Simulation summary

formula	symmetry	case	functional	remark	result
Cd adatom on free-standing bicrystalline graphene with a pentagon-heptagon tilt boundary, θ = 21.8°	-	at its adsorption site	r²SCAN+rVV10	-	Q_B(Cd) 0.03 e; atomic moment of cadmium by Hirshfeld analysis 0.00 μ_B; total spin magnetic moment 0 μ_B; nearest-neighbor Cd–C distance 3.41 Å
CH3CH2CH2C adsorbed on Si-terminated NbSi2(10-12)	-	-	rev-vdW-DF2	-	nearest-neighbour C_ads–Si_surf distance 1.84 Å; nearest-neighbour C_ads–Nb_surf distance 2.31 Å; longest carbon-carbon bond length in the adsorbate 1.53 Å
melt-quenched amorphous InGaZnO₄ (quench rate 3 K/ps)	-	O atom (bonded to 2 In, 1 Ga and 1 Zn; 3.27 Å from the defect) at interstitial H (charge +1; as a hydroxyl; nearest metals Ga at 2.5 Å, Ga at 2.6 Å, In at 2.6 Å, In at 2.7 Å and In at 2.7 Å)	LAK on r²SCAN geometries	such values missed their lab check; a learned potential made the glass	¹⁷O quadrupole coupling C_Q (eQV_zz/h) 2.35 MHz
beta-Si₃N₄	-	O_N, charge -2, spin 1/2, on the N site with 3 Si at a mean 1.74 Å, about C1 symmetry, nucleus: Si with 3 N at 1.80 to 1.84 Å, 2.72 Å from the atom with the most spin	DD-PBE0 on HSE06 geometries	this charge is never the stable one	Voronoi atomic spin population ρ 0.172 electrons
CdTiO3	Pna21	-	GGA-PBEsol	the same calculation in r2SCAN+rVV10 missed its lab check; the cell is polar, so this may be a frozen ferroelectric's response	static k value (at 0 K) 111.0
otherwise H-saturated Si(110) surface	-	band of the bend of SiH bonded to three Si (6 modes per cell) at the reacting site before the step SiH2Cl* → SiH* + HCl(g) (at two bonded surface atoms (Si-SiH2Cl and Si-H)), slab model with a cell area of 1.3 nm²	r²SCAN+rVV10	-	lowest harmonic frequency in the band 609 cm⁻¹; highest harmonic normal-mode frequency within the band 646 cm⁻¹
ZrIn₃	I4/mmm	-	r²SCAN	-	cell parameter a 4.324 Å; unit cell dimension c 19.076 Å
Mo(110) (clean surface)	-	reaction MoOCl4 → MoOCl3* + Cl* at a full inhibitor layer of trimethoxy(propyl)silane (bound by Si(nPr)(OMe)3 → SiC5H13O2* + CH2O* + ½ H2; 2.0 per nm²), 1.54 nm² periodic slab model	rev-vdW-DF2//r²SCAN+rVV10	not checked against measurements; the inhibitors move aside, over an unknown barrier	reaction energy before product desorption, relative to the separated reactants -3.43 eV
interstitial O near the interface of amorphous HfO2 on amorphous InGaZn4O7	-	1.2 Å into the amorphous HfO2 from interface 1, bonded to 2 O at charge +2, bonded to 2 Hf + 1 Zn at charge -2	HISS	one site in one model; the glass itself may hold the carrier; includes a wider rearrangement of the stack; the defect moves or rebonds away from this site; the same calculation in HSE06 missed its lab check	thermodynamic charge-state transition energy (0/-2) measured from the valence band top of amorphous InGaZn₄O₇ 2.54 eV
conversion of the ring species cyclo[C(CH₃)N(CH₃)SiHN(CH₃)]* to cyclo[C(CH₃)N(CH₃)SiN(CH₃)]* with release of H* onto Ir(111)	-	-	harmonic transition-state theory on optB88-vdW//rev-vdW-DF2	the same calculation in rev-vdW-DF2 missed its lab check on barriers	base-10 logarithm of the forward reaction rate constant in s⁻¹ at 200 °C 1.6; base-10 logarithm of the forward reaction rate constant in s⁻¹ at 300 °C 3.6; base-10 logarithm of the forward reaction rate constant in s⁻¹ at 400 °C 5.1; common logarithm of the rate constant of the back reaction in s⁻¹ per site, at 300 °C and unit coverages 5.4
amorphous In-Ga-Zn oxide (In:Ga:Zn = 4:1:1)	-	O atom (neighbours Ga at 1.96 Å (which has 4 O), In at 2.11 Å (5 O), In at 2.16 Å (5 O), In at 2.65 Å (6 O); 1.96 Å from the defect) at an O vacancy (charge +2; the missing O was bonded to 3 In and 1 Ga; nearest metals In at 2.2 Å, In at 2.3 Å, In at 2.4 Å, Ga at 2.4 Å and In at 3.1 Å), 1 eV broadening, energy scale calibrated to ZnO's measured peak	LAK with a full core hole on r²SCAN geometries	such values missed their lab check; a learned potential made the glass	O K-edge onset energy (σ = 0.25 Mb) 531.67 eV; intensity-weighted mean energy of the O K-edge absorption (528–548 eV) 538.43 eV; O K-edge XAS peak position (1st of 3 peaks) 533.6 eV; O K-edge NEXAFS peak energy (2nd peak out of 3) 539.9 eV; O K-edge absorption peak energy (3rd of 3 peaks) 545.3 eV
Mo₃Al	Pm3̄n	Fᵢ	r²SCAN	not checked against measurements	E_f − E_f,min for F sites, Mo-rich limit bounded by zero native defect formation energy 0.48 eV; E_f − E_f,min for F sites, Al-rich limit bounded by zero native defect formation energy 0.14 eV; E_f − E_f,min for F sites at mid-range chemical potentials 0.00 eV
CuAl2	I4/mcm	P migration by the interstitial mechanism, in the fastest direction, along [001]	RPBE + harmonic transition-state theory on rescaled r²SCAN geometries and vibrations	not checked against measurements; most of the impurity would be trapped at vacancies, so a measured diffusivity would be lower	log₁₀ D (D in m²/s) at 100 °C -11.4; log₁₀ D (D in m²/s) at 400 °C -9.3; log₁₀ D (D in m²/s) at 800 °C -8.4; apparent activation energy of the diffusion coefficient at 400 °C 0.34 eV; log10 of the diffusion pre-exponential factor D_0 (m²/s) at 400 °C -6.8
bare GaN(10-10)	-	S atom (in SH; bonded to H, and to Ga of the surface) of reacted H2S (split into SH (on Ga) and H (on N)), coverage 1.01 per nm²	r²SCAN ΔSCF on r²SCAN+rVV10 geometries	its lab check passed, but had no case like this; other products may be lower	S 2p3/2 core-level binding energy (CLBE, from the surface's pre-adsorption vacuum level, aligned to one measured peak) 166.98 eV
bare TiN(100) surface	-	C atom (in C2H6N; bonded to 3 H and N; one of 2 alike) of the adsorbed product of the step SiMe3(NMe2) → SiMe3* + NMe2*, adsorption density 0.86 nm⁻²	r²SCAN ΔSCF on r²SCAN+rVV10 geometries	not checked against measurements; the product may have lower forms	initial-state contribution to the C 1s core-level shift relative to C bonded to 3 H and N in gas-phase SiMe3(NMe2), with the work function of the adsorbate-free surface added -0.05 eV
4H-SiC	-	Au_Si, polytype 4H, Si h-site, defect charge -1, spin 2S = 2, no carrier-phonon scattering, N_def = 1×10²⁰ cm⁻³, orientational average	PBEsol (partly with r²SCAN force constants) + T-matrix and Boltzmann transport	the same calculation in r2SCAN missed its lab check on dopants that give free carriers; the defect's scattering is probably a little low; leaves out scattering by the defect's spin or reorientation; from a small supercell, whose images affect the defect strongly; rough, as its distortion may be an artifact of one k-point; the force constants are rough; sensitive to a small gap between the defect's levels	phonon thermal conductivity k_ph at 300 K for a Casimir length of 20 nm 22.5 W/m·K; phonon thermal conductivity k_ph at 300 K for a Casimir length of 100 nm 43.0 W/m·K; phonon thermal conductivity k_ph at 300 K for a Casimir length of 1000 nm 60.6 W/m·K
individual Ru ad-atom on Ru(0001) whose topmost layer has one in four atoms replaced by Ir	-	-	r²SCAN+rVV10	this method missed its lab check on metal adatoms; the program warned about an electronic state; functionals disagree on its spin; the added element's arrangement is assumed	E_ads (vs. isolated atom, negative = bound) -5.126 eV
Au diffusion along the Σ9 (221)[11̄0] STGB in fcc Cu	-	-	RPBE	the same calculation in r2SCAN missed its lab check	energy barrier for migration along [114̄] of the pair formed by Au on a Cu site and a Cu vacancy 0.72 eV; Au interstitial(cy) migration barrier along [114̄] 0.74 eV
gas-phase reaction Si(OSiMe3)4 → Si(OSiMe3)3 + OSiMe3	-	-	a collision-limit estimate on ωB97M(2)//PBE0-D3(BJ)	not checked against measurements	upper-limit estimate of log10(k_∞ / s⁻¹) at T = 200 °C -47.2; upper-limit estimate of log10(k_∞ / s⁻¹) at T = 300 °C -35.4; upper-limit estimate of log10(k_∞ / s⁻¹) at T = 400 °C -27.1
alpha-quartz SiO2	P3221	As on Si's site next to N on O's site, charge 0	r²SCAN	-	mean Bader charge per atom for 2 O atoms lying 2.2 Å from the defect center -1.38 e; Bader charge of one O atom 2.3 Å from the defect center -1.37 e; Bader charge of one Si atom 2.3 Å from the defect center 3.19 e; Bader charge of one O atom 3.0 Å from the defect center -1.62 e; Bader charge of one Si atom 3.2 Å from the defect center 3.23 e; Bader charge of one O atom 3.2 Å from the defect center -1.62 e
the gas-phase dissociative ionization e⁻ + ZnMe2(OMe2) → ZnMe2⁺ + Me2O + 2 e⁻	-	-	r²SCAN-D4//ωB97X-D3(BJ)	not checked against measurements	minimum energy thermochemically required for the reaction at 0 K 9.00 eV
unsupported 5-cation-layer ZrO₂ (100) slab cleaved from the antipolar Pbca phase	-	clean slab, indexed to a 10.1 × 5.3 × 5.1 Å bulk cell	r²SCAN+rVV10	not checked against measurements; it may have no barrier to the lower form; only metastable	surface stress f along the 5.08 Å cell axis (f > 0 for tension) 0.14 N/m; surface stress σ_s perpendicular to the 5.08 Å cell vector (negative if compressive) 3.59 N/m; shear surface stress along the 5.08 Å cell edge (absolute value) 3.20 N/m
gas-phase dissociative electron attachment e⁻ + C3H8 → nPr⁻ + H	-	parent molecule: propane	ωB97M-V//ωB97X-D3(BJ)	not checked against measurements	minimum energy thermochemically required for the reaction at 0 K 4.36 eV
GB diffusion of C in bcc Nb (along the Σ5(310)[001] STGB)	-	-	r²SCAN	this method missed its lab check	E_segr vs the solute in its ground-state site in bulk Nb (<0 = bound) -1.08 eV
the reaction AlHCl* → AlH* + Cl* on Al/Sc-terminated Al3Sc(111)	-	-	harmonic transition-state theory on r²SCAN+rVV10//rev-vdW-DF2	the same calculation in rev-vdW-DF2 missed its lab check on barriers	base-10 logarithm of the forward reaction rate constant in s⁻¹ at 200 °C 9.8; base-10 logarithm of the forward reaction rate constant in s⁻¹ at 300 °C 10.3; base-10 logarithm of the forward reaction rate constant in s⁻¹ at 400 °C 10.7; common logarithm of the rate constant of the back reaction in s⁻¹ per site, at 300 °C and unit coverages 10.3
CoSi₂	Fm3̄m	freestanding 2.45 nm (111) film, atomic layers: 24, termination: Si on Co (both faces), unrelaxed first interlayer spacing: 0.77 Å, temperature: 300 K, current direction: [101̄]	PBEsol on rescaled r²SCAN geometries	not checked against measurements	ballistic conductance per unit width at E − E_F = -0.2 eV 26.1 G₀/nm; ballistic conductance per unit width at E − E_F = -0.1 eV 24.1 G₀/nm; ballistic conductance per unit width at E − E_F = +0.1 eV 23.0 G₀/nm; ballistic conductance per unit width at E − E_F = +0.2 eV 20.4 G₀/nm
IrSi	Pnma	no deviation from stoichiometry	RPBE + transition-state theory with r²SCAN vibrations	the same calculation in r2SCAN missed its lab check on diffusion in compounds; the perfect crystal would probably distort at 0 K; a lower path may exist; the crystal distorts easily, so it may depend on the cell; may not be converged with the cell's size	diffusion activation energy Q of Si along [100] for net transport, not tracer diffusion, at 300 °C 3.15 eV; log₁₀(D_a / cm² s⁻¹) for net Si transport at 100 °C (non-tracer) -46.8; log₁₀(D_a / cm² s⁻¹) for net Si transport at 300 °C (non-tracer) -31.9; log₁₀(D_a / cm² s⁻¹) for net Si transport at 400 °C (non-tracer) -27.8
gaseous SnH⁺	-	singlet, cation of: tin monohydride	ωB97X-D3(BJ)	-	zero-point energy 0.117 eV; vibrational wavenumber in the harmonic approximation 1887 cm⁻¹
Ta₂N	P3̄1m	solute Ti atoms, rich limits from the elemental reference phases or the onset of spontaneous vacancy formation, neglecting secondary compound phases	r²SCAN	this method missed its lab check	activation energy for Ta-vacancy-mediated diffusion at equilibrium under Ta-rich conditions, referenced to the most stable site 6.12 eV; equilibrium E_a for Ta-vacancy-assisted diffusion from the ground-state site, N-rich 4.58 eV
a single Ru adatom on Co(10-10)	-	-	transition-state theory on RPBE	the same calculation in r2SCAN+rVV10 missed its lab check on barriers; the prefactor is assumed, and may be tenfold off	exchange rate per path with a surface atom at 25 °C 0.00013 s⁻¹; exchange rate per path with a surface atom at 100 °C 0.24 s⁻¹; exchange rate per path with a surface atom at 250 °C 1300 s⁻¹; exchange rate per path with a surface atom at 400 °C 160000 s⁻¹
otherwise clean Si(001)-2×1, with one Ge atom just under the site	-	reaction SiH2* → SiH* + H* (decomposition of an adsorbed fragment; the group's H moves to a surface Si atom that is bonded to its site) bridging neighbouring atoms of two dimers in one row (Si and Si), 2.36 nm² cell	r²SCAN+rVV10	a state with two lone dangling bonds may have a lower, spin-polarized form	zero-point correction to ΔE_rxn -0.04 eV
Pb-substituted rutile TiO₂ (12-f.u. supercell, 1 Pb_Ti, 1 oxygen vacancy)	-	Pm-symmetry configuration, lowest in energy of those found, stress σ = 0	r²SCAN+rVV10	not checked against measurements; the rutile cell is partly reconstructed; the rutile cell can't hold a distortion that may lower it	ECN of Pb 4.4; Δr_max(Pb) from the ideal site 1.04 Å; Δr_max(O) from the ideal site 0.19 Å